the elementary step N2O* → N2* + O* on CH2CHCHCH2-covered Ru(0001) with 2.0 preadsorbed CH2CHCHCH2 per nm² (1.02 nm² cell) was studied in harmonic transition-state theory on RPBE//rev-vdW-DF2, where its log10 kf(200 °C) in s⁻¹ equals 11.6, its log10 kf(300 °C) in s⁻¹ equals 11.9, its log10 kf(400 °C) in s⁻¹ equals 12.2, its log₁₀(k_−1/s⁻¹), reverse step, per site with θ = 1 for each reacting adsorbate, T = 300 °C equals -13.7 and its decadic logarithm of the reactive sticking coefficient at 300 °C in the absence of blocking by the layer equals -1.7.

Within PBEsol on HSE06 geometries, Mo incorporated on the Ti sublattice (MoTi) in tetragonal strontium titanate in I4/mcm, #140 (charge -1, spin 3/2, about C4h symmetry, nucleus: Ti with 6 O at 1.88 to 1.99 Å, 3.9 Å from the atom with the most spin, mean of 6 alike) (remark: not checked against measurements; some of the distortion may be the host's own) is found to have a CQ(⁴⁷Ti) of -9.83 MHz.

Within ωB97X-D3(BJ), the product complex for the gas-phase ligand-exchange reaction AlH(CH3)2 + SiF4 → AlH(CH3)F + SiF3CH3 (singlet) is found to have an entropy with respect to the infinitely separated reactants (298 K, 1 bar) of -141.9 J/(mol K), an Al–F distance for the extra bond between the two reactants of 2.06 angstrom, a MBO of the extra Al–F bond between the two reactants of 0.28 and a Hirshfeld charge of the first reactant fragment of 0.14 e.

Within harmonic transition-state theory on RPBE//rev-vdW-DF2, the reaction HI* → H* + I* on Mo(110) precovered with 1.1 PhMe per nm² (1.75 nm² cell) is found to have a log10 kf(200 °C) in s⁻¹ of 12.5, a log10 kf(300 °C) in s⁻¹ of 12.6, a log10 kf(400 °C) in s⁻¹ of 12.7 and a log₁₀(k_−1/s⁻¹), reverse step, per site with θ = 1 for each reacting adsorbate, T = 300 °C of -8.2.

A Hf atom (bonded to 5 O at 2.10 to 2.23 Å, 1 F at 2.17 Å and 1 W at 3.74 Å; bonded to the added F; 2.6 Å into the orthorhombic Hf0.5Zr0.5O2 from the electrode's outer plane that the polarization points towards) at F on O's site (2.1 Å into the orthorhombic Hf0.5Zr0.5O2 from the electrode's outer plane that the polarization points towards) in a stack of orthorhombic Hf0.5Zr0.5O2 MIM structure with W(001) electrodes was studied in r2SCAN ΔSCF (remark: atoms' shifts narrowly missed their lab check; one small model of the interface; a final state screened by an electron from the metal, up to 1 eV under the poorly screened one; the oxide's binding energies are probably too high), where its Hf 4f XPS binding energy difference (solid vs. Fermi level minus gas-phase HfF4 vs. vacuum level) equals -8.81 eV.

Within ωB97M-V/C-PCM//B3LYP-D4, the aqueous cleavage of the Ga-O bond of Ga(OH)2(H2O)-OIn(OH)2(H2O) (a cluster model of an oxide of In, Ga, Zn or Sn, such as IGZO or ITO) by HF2⁻ (3 further explicit waters, etchant at 1 mol/L, a path on which the metal first binds the new group) (remark: this method missed its lab check; rough, as its top isn't a saddle; the metal has fewer neighbors than in many solids, so may react far more easily than its film; the metal may hold too few waters; ωB97M-V's barriers on metals are below measured ones; forms with a further bridge, which can be much lower, were left out) is found to have a ΔG‡ at 25 °C (maximum rise in G from the reactants or any prior minimum) of 32.4 kJ/mol and a log₁₀(k_TST/s⁻¹) per bond (25 °C, [etchant] = 1 M) of 7.1.

the reaction NiCp2(g) + 10 O2(g) → Ni(s) + 10 CO2(g) + 5 H2(g) was studied in RPBE//rev-vdW-DF2 (remark: this method missed its lab check, putting depositions too far uphill), where its reaction energy (electronic) equals -40.98 eV, its Gibbs free energy of reaction at 200 °C and 1 bar partial pressure of each gas equals -43.41 eV, its Gibbs free energy of reaction at 300 °C and 1 bar partial pressure of each gas equals -43.80 eV and its Gibbs free energy of reaction at 400 °C and 1 bar partial pressure of each gas equals -44.22 eV.

Within BEEF-vdW on rev-vdW-DF2 geometries, an ordered monolayer of the phosphonic acid C12H11O3P (R-PO(OH)2 → RPO3H* + ½ H2, R = biphenyl-4-yl) on pristine Ir(111) (4.49 molecules per nm², 2 per cell) (remark: this kind of calculation missed its lab check; such changes were mostly too negative) is found to have a change in work function after coating (Δφ) of -2.60 eV.

the solution-phase equilibrium [Y(C2O4)(H2O)7]⁺ ⇄ [Y(C2O4)(OH)(H2O)5] + H⁺ + H2O (solvent: water) (ligand, in any protonation state: oxalate) was studied in PBE0-D3(BJ)/SMD//B3LYP-D4 with 12 explicit outer waters (remark: the same calculation in ωB97M-V/SMD missed its lab check; the method's mean absolute error on like measurements is 2.2 log units), where its −log₁₀ Ka (T = 25 °C) equals 3.6.

Within transition-state theory with Eckart tunneling on r2SCAN-D4//ωB97X-D3(BJ), the gas-phase abstraction B(CH3)3 + OH → B(CH2)(CH3)2 + H2O is found to have a log10 of the bimolecular rate constant in cm³/(molecule·s) at 100 °C (high-pressure limit) of -9.5, a log10 of the bimolecular rate constant in cm³/(molecule·s) at 200 °C (high-pressure limit) of -9.9, a log10 of the bimolecular rate constant in cm³/(molecule·s) at 300 °C (high-pressure limit) of -10.2 and a log10 of the bimolecular rate constant in cm³/(molecule·s) at 400 °C (high-pressure limit) of -10.4.

the reaction Al(hfac)(CH3)2* → Al(hfac)(CH3)* + CH3* on Rh(111) (hfac: hexafluoroacetylacetonate) was studied in harmonic transition-state theory on optB88-vdW//rev-vdW-DF2 (remark: the same calculation in rev-vdW-DF2 missed its lab check on barriers), where its log₁₀(k_−1/s⁻¹), reverse step, per site with θ = 1 for each reacting adsorbate, T = 300 °C equals 8.4.

a regular Al-O bond near the interface of Al2O3 on Ge(001) (0.9 Å into the amorphous Al2O3 from interface 1, the upper (001) face of Ge against Al2O3, total charge 0, reaction: Al-O + HF → Al-F + H-O) was studied in RPBE (remark: one path at one site in one model; not checked against measurements), where its initial-state energy on the reaction path, measured from the bare neutral site and isolated HF equals 0.09 eV.

3C-SiC:Mg (F-43m, 1.56% of C sites, [Mg] = 7.6×10²⁰ cm⁻³) (periodic array of neutral dopants, at the undoped r2SCAN lattice, site symmetry 3m, no spin-orbit coupling) was studied in DFT-r2SCAN (remark: not checked against measurements), where its calculated undoped host band gap equals 1.720 eV.

The Al–F complex (AlHf–FO) in ordered Hf0.5Zr0.5O2 in Pc, #7 (polar orthorhombic phase, Hf and Zr in alternate (001) planes, charge -2, on the O site with 2 Hf at 2.04 to 2.13 Å and 1 Zr at 2.17 Å) was studied in DFT-r2SCAN, where its Bader partial charge q on one oxygen atom lying 3.6 Å from the defect center equals -1.35 e, its Bader partial charge q on one zirconium atom lying 3.7 Å from the defect center equals 2.64 e, its Bader partial charge q on one oxygen atom lying 3.7 Å from the defect center equals -1.34 e, its Bader partial charge q on one hafnium atom lying 3.8 Å from the defect center equals 2.65 e and its Bader partial charge q on one hafnium atom lying 5.6 Å from the defect center equals 2.35 e.

Within DD-PBE0 on HSE06 geometries, vanadium (V, which isn't a vacancy) on Ge's site in rutile GeO2 in P42/mnm (charge 0, spin 1/2, about D2h symmetry, nucleus: Ge with 6 O at 1.88 to 1.91 Å, 3.43 Å from the atom with the most spin, mean of 4 alike) (remark: the isotropic part lacks core polarization) is found to have an isotropic ⁷³Ge hyperfine constant of -5.07 MHz and a ⁷³Ge anisotropic hf coupling A_aniso (A∥ = A_iso + 2A_aniso) of -0.25 MHz.

Within transition-state theory on RPBE with PBEsol's prefactor, a single Mg adatom on Hf(0001) (remark: the same calculation in r2SCAN+rVV10 missed its lab check on barriers; the slab's magnetism may be an artefact) is found to have a jump rate per path along the easiest diffusion direction at 25 °C of 7.3e+10 s⁻¹.